PBEsol ΔSCF on r2SCAN geometries run on monoclinic HfO2(010) between TiN(001) electrodes with 3.7 more O per nm², Hf atom (bonded to 7 O at 2.16 to 2.30 Å and 1 C at 2.25 Å; bonded to the added C; 3.1 Å into the monoclinic HfO2(010) from the electrode's outer plane) at C on O's site (2.2 Å into the monoclinic HfO2(010) from the electrode's outer plane) in a stack (remark: atoms' shifts narrowly missed their lab check; one small model of the interface; the oxide's binding energies are probably too high) finished: difference of the Hf 4f binding energy from that of gaseous HfF4 (the solid's counted from the Fermi level, and the gas's from the vacuum level) = -8.64 eV